DFT results

When TmMn4P2 (P42/mnm, no. 136) is calculated with DFT (PBE), the atomic volume is 13 Å3/atom.

When rock-salt ScN (Fm-3m) (+1.12% shear strain between [110] and [001]) is calculated with DFT (PBE), the DOS within ~0.2 eV of E_F is 0.023 states/eV per atom.

When Pb3HfTi2O9 (P4/mmm, no. 123) is calculated with DFT (PBE) (remark: doubtful), the harmonic average of the effective mass of holes over crystal directions is 0.452 m0.

We ran MACE-MPA-0 (machine-learned potential) on YInB2N4 (Cm, no. 8) (at 10 GPa) and found that its lowest zone-center optical phonon frequency (negative if imaginary) is 96.48 cm^-1.

When LaGdV2O8 (I-4m2) is calculated with MACE-MPA-0 (machine-learned potential), the c44 is 37.29 GPa, the Poisson's ratio ν_H in the Hill approximation is 0.348, the longitudinal wave velocity of the polycrystalline aggregate is 5.829 km s⁻¹, the polycrystalline transverse sound velocity is 2.814 km s⁻¹ and the Θ_D (elastic) is 382.3 K.

When BiScO3 (R3m) is calculated with MACE-MPA-0 (machine-learned potential), the energy relative to the P4mm phase is -61.44 meV atom⁻¹.

When LaZn2GaAs (P4/nmm) is calculated with WC, the atomic volume is 20 Å3/atom.

When BaPbHf2O6 (P4/mmm, no. 123) is calculated with hybrid DFT (HSE06), the computed E_g is 4.8 eV.

When tin(IV) nitride (I-43d, no. 220) (at 15 GPa) is calculated with HSE06@PBE, the computed E_g is 2.0 eV. In the lab, Sn3N4 (γ, spinel, Fd-3m) at ambient pressure shows a band gap of 1.55 eV.

We ran rev-vdW-DF2 on Sc2AlBN4 (Cm, no. 8) (on the lattice of Ga2AlBN4) and found that its electron effective mass is 1.03 m0.

When lanthanum monotelluride (Fm-3m, no. 225) (on the lattice of YTe) is calculated with PET-MAD-S 1.6 (machine-learned potential), the Voigt–Reuss–Hill shear modulus is 34.99 GPa, the Young's modulus (Voigt–Reuss–Hill average) is 94.09 GPa, the c11 is 265.7 GPa, the c12 is 18.57 GPa and the c44 is 9.40 GPa.

When copper indium disulfide (P63/mmc, no. 194) is calculated with r²SCAN+D4, the Voigt–Reuss–Hill shear modulus is 13.82 GPa, the Young's modulus (Voigt–Reuss–Hill average) is 38.88 GPa, the c11 is 85.75 GPa, the c12 is 37.88 GPa and the c13 is 52.42 GPa.